Simulation summary

At the r2SCAN meta-GGA level, Nb3Rh [Pm-3n] (+1.5% biaxial strain in the (001) plane) shows a lowest optical phonon at the zone centre (negative if imaginary) of 101.3 cm⁻¹.

According to r2SCAN meta-GGA, InGaSc2N4 [R3m] (on the lattice of InGaAl2N4) has a lowest optical phonon at the zone centre (negative if imaginary) of 29.42 cm⁻¹, a mean electronic relative permittivity of 6.115, a long-wavelength refractive index (mean over directions) of 2.473 and a birefringence (extraordinary less ordinary index) of 0.001.

According to r2SCAN+D4, cubic Rb₂SCl₆ [Fm3̄m, cubic] has a lowest optical phonon at the zone centre (negative if imaginary) of 57.74 cm⁻¹, a mean electronic relative permittivity of 3.545, a long-wavelength refractive index (mean over directions) of 1.883 and a birefringence (extraordinary less ordinary index) of 0.000.

At the r2SCAN meta-GGA level, rhombohedral LaPdAuZn [R3m, rhombohedral] shows a lowest optical phonon at the zone centre (negative if imaginary) of 79.35 cm⁻¹.

At the SevenNet-0 (machine-learned potential) level, trigonal Zr₃NbGa₂N₂ [P3m1, trigonal] (on the lattice of Ti3NbGa2N2) shows a lowest optical phonon at the zone centre (negative if imaginary) of 69.64 cm⁻¹.

At the r2SCAN meta-GGA level, Ge3Si [R3m] shows a lowest optical phonon at the zone centre (negative if imaginary) of 74.15 cm⁻¹, a mean lattice thermal conductivity at 300 K of 53.45 W/(m K), a lattice thermal conductivity across the c axis at 300 K of 55.82 W/(m K), a lattice thermal conductivity along the c axis at 300 K of 48.72 W/(m K) and a mean lattice thermal conductivity at 300 K with a single isotope of each element of 63.07 W/(m K).

At the PBEsol+U level, rhombohedral barium hexafluoronickelate(IV) [R3̄, rhombohedral] shows a lowest optical phonon at the zone centre (negative if imaginary) of 67.02 cm⁻¹, a mean electronic relative permittivity of 3.031 and a long-wavelength refractive index (mean over directions) of 1.741.

According to rVV10, trigonal SbS [P3̄m1, trigonal] has a lowest optical phonon at the zone centre (negative if imaginary) of 17.24 cm⁻¹.

According to DFT (PBEsol), cubic CuGeSb [P2₁3, cubic] has a lowest optical phonon at the zone centre (negative if imaginary) of 38.76 cm⁻¹.

According to PET-OMat-S (machine-learned potential), monoclinic Mg₂SiGe₂ [Cm, monoclinic] (remark: doubtful: it relaxed to a cell whose proportions differ from the given one's by over 8%) has a lowest optical phonon at the zone centre (negative if imaginary) of 54.80 cm⁻¹.

At the r2SCAN meta-GGA level, PdCu4Sn [F-43m] shows a lowest optical phonon at the zone centre (negative if imaginary) of 66.20 cm⁻¹.

According to HSE06 hybrid DFT, tetragonal LiSr₂AgO₄ [P4/mmm, tetragonal] (+3% uniaxial strain along [001]) has a lowest optical phonon at the zone centre (negative if imaginary) of 81.57 cm⁻¹.

At the MACE-MPA-0 (machine-learned potential) level, hexagonal MoPdGe [P6̄2m, hexagonal] (remark: doubtful: it relaxed to a cell whose proportions differ from the given one's by over 8%) shows a lowest optical phonon at the zone centre (negative if imaginary) of 63.31 cm⁻¹.

According to DFT (PBEsol), cubic Au₄In₇Cu [P4̄3m, cubic] has a lowest optical phonon at the zone centre (negative if imaginary) of 33.08 cm⁻¹.

At the DFT (PBEsol) level, tetragonal ScInN₂ [P4mm, tetragonal] shows a lowest optical phonon at the zone centre (negative if imaginary) of 83.68 cm⁻¹, a mean lattice thermal conductivity at 300 K of 11.44 W/(m K), a lattice thermal conductivity across the c axis at 300 K of 13.12 W/(m K), a lattice thermal conductivity along the c axis at 300 K of 8.091 W/(m K) and a mean lattice thermal conductivity at 300 K with a single isotope of each element of 11.45 W/(m K).

At the PET-OMat-S (machine-learned potential) level, cubic LiMoOsAl [F4̄3m, cubic] (+2.4% biaxial strain in the (001) plane) shows a lowest optical phonon at the zone centre (negative if imaginary) of 164.3 cm⁻¹.

At the r2SCAN meta-GGA level, InAl2B2N5 [Imm2] (-3% uniaxial strain along [001]) shows a lowest optical phonon at the zone centre (negative if imaginary) of 136.1 cm⁻¹.

According to r2SCAN meta-GGA, MgAgCl3 [P-31m] (-1.2% biaxial strain in the (11-20) plane) has a lowest optical phonon at the zone centre (negative if imaginary) of 17.32 cm⁻¹, a mean electronic relative permittivity of 3.255 and a long-wavelength refractive index (mean over directions) of 1.804.

According to DFT (PBEsol), hexagonal CuYGe [P6₃mc, hexagonal] (on the lattice of CuYSn) has a lowest optical phonon at the zone centre (negative if imaginary) of 79.03 cm⁻¹.

According to r2SCAN meta-GGA, In2Ga3P2Sb3 [R3m] has a lowest optical phonon at the zone centre (negative if imaginary) of 31.37 cm⁻¹, a mean lattice thermal conductivity at 300 K of 10.48 W/(m K), a lattice thermal conductivity across the c axis at 300 K of 12.32 W/(m K) and a mean lattice thermal conductivity at 300 K with a single isotope of each element of 10.60 W/(m K).

According to r2SCAN meta-GGA, L10 VIr has a lowest optical phonon at the zone centre (negative if imaginary) of 172.5 cm⁻¹.

At the r2SCAN meta-GGA level, tetragonal Cd₃SnSe₄ [I4̄2m, tetragonal] (+2% uniaxial strain along [100]) shows a lowest optical phonon at the zone centre (negative if imaginary) of 32.91 cm⁻¹.

According to DFT (PBEsol), tetragonal YPd₅Sb [P4/mmm, tetragonal] has a lowest optical phonon at the zone centre (negative if imaginary) of 102.7 cm⁻¹.

At the SevenNet-0 (machine-learned potential) level, cubic Co₃PtN [Pm3̄m, cubic] shows a lowest optical phonon at the zone centre (negative if imaginary) of 116.4 cm⁻¹.

At the PET-OMAD-S (machine-learned potential) level, rhombohedral Ba₂AuSi [R3m, rhombohedral] shows a lowest optical phonon at the zone centre (negative if imaginary) of 57.54 cm⁻¹.

According to DFT (PBEsol), trigonal MoWSi₂C₄ [P3m1, trigonal] has a lowest optical phonon at the zone centre (negative if imaginary) of 66.07 cm⁻¹.

According to r2SCAN+rVV10, rhombohedral GeSnC₃ [R3̄m, rhombohedral] has a lowest optical phonon at the zone centre (negative if imaginary) of 40.66 cm⁻¹.

At the r2SCAN meta-GGA level, cubic CuSnBi [F4̄3m, cubic] shows a lowest optical phonon at the zone centre (negative if imaginary) of 72.95 cm⁻¹.

According to r2SCAN meta-GGA, orthorhombic La₂MnCoSi₆ [Amm2, orthorhombic] (-2.25% biaxial strain in the (001) plane, other dimensions held) has a lowest optical phonon at the zone centre (negative if imaginary) of 110.5 cm⁻¹.

At the PET-MAD-S 1.6 (machine-learned potential) level, orthorhombic Rb₄Br₃I [Cmmm, orthorhombic] shows a lowest optical phonon at the zone centre (negative if imaginary) of 29.73 cm⁻¹.

According to DFT (PBEsol), trigonal MgHgTe₂ [P3m1, trigonal] (at 1 GPa) has a lowest optical phonon at the zone centre (negative if imaginary) of 22.33 cm⁻¹, a mean lattice thermal conductivity at 300 K of 1.598 W/(m K), a lattice thermal conductivity across the c axis at 300 K of 1.780 W/(m K), a lattice thermal conductivity along the c axis at 300 K of 1.234 W/(m K) and a mean lattice thermal conductivity at 300 K with a single isotope of each element of 1.606 W/(m K).

At the MACE-MPA-0 (machine-learned potential) level, Ga3SbN3As [P3m1] (on the lattice of Ga3AlN3As) shows a lowest optical phonon at the zone centre (negative if imaginary) of -39.79 cm⁻¹.